Simulation summary

| formula | case | method | remark | CQ(⁶⁹Ga) [MHz] | η_EFG | local spin population from Voronoi analysis [electrons] | atomic s spin population ρs (PAW sphere) [electrons] | p-projected spin magnetization within the atom's PAW sphere [electrons] | d-orbital spin population in the atom's PAW sphere [electrons] |
|---|---|---|---|---|---|---|---|---|---|
| GaN | Li_Ga–Mn_Ga pair, charge +1, spin 1/2, about Cs symmetry, nucleus: Ga with 4 N at 1.92 to 1.96 Å, 6.12 Å from the atom with the most spin, mean of 2 alike | hybrid DFT (HSE06) | the ground state is unsure; may not be the lowest state of this charge; may be spin-contaminated | 15.4 | 0.35 | 0.006 | 0.005 | 0.011 | -0.008 |